r2SCAN ΔSCF predicts that a F–H defect pair (F_i–H_i) in quartz (silica) (P3221) (charge 0, atom: F with 1 Si at 1.62 Å, part of the defect) (remark: such values missed their lab check, which had only other elements) has a F 1s core-level binding energy shift relative to substitutional F on the O site in charge state +1 of -4.74 eV, an initial-state contribution to the F 1s core-level shift relative to substitutional F on the O site in charge state +1 of -4.84 eV and a final-state contribution to the F 1s core-level shift relative to F on the O site in charge state +1 of 0.10 eV. HSE06 ΔSCF on r2SCAN+rVV10 geometries gives an F atom (bonded to Si, and to Al of the surface; F-Si 1.74 Å, F-surface Al 1.84 Å) of intact adsorbed SiF4 on bare α-Al2O3(0001) (coverage 0.73 per nm²) (remark: not checked against measurements; partly dissociated, with a bond stretched by over 18%; a bond of the surface opens) a F 1s core-level shift with respect to Si-bound F in gaseous SiF4 of -1.91 eV. r2SCAN ΔSCF on r2SCAN+rVV10 geometries predicts that an F atom (bonded to C; one of 5 alike) of intact adsorbed hexafluoroacetylacetone (enol) on amorphous HfO2 with 6.7 OH per nm² (coverage 0.84 per nm²) (remark: not checked against measurements; one small patch, and a learned potential made the glass; at best metastable, as a reacted form is lower; a bond of the surface opens) has a F 1s core-level shift vs. C-bonded F lying 1.34 Å from its non-hydrogen neighbour in gaseous Hhfac of -1.54 eV, an initial-state part of the F 1s shift (relative to F bonded to C in gaseous Hhfac, 1.34 Å from its heavy neighbour) of -0.43 eV and a final-state (screening) part of the F 1s shift (relative to F bonded to C in gaseous Hhfac, 1.34 Å from its heavy neighbour) of -1.11 eV.